Computed values

crystal, system, method, remark, Bader charge of the Sc atom (in the second atomic layer) [e], Bader charge of the Sc atom (in the fourth atomic layer) [e], Bader charge of the Sc atom (in the sixth atomic layer) [e]
"AlN (000-1) surface, H-covered", "neutral Sc atom on Al's site, H on three top atoms in four, 1.00 nm² cell", r²SCAN+rVV10, charges from the smooth valence density, 1.88, 1.88, 1.87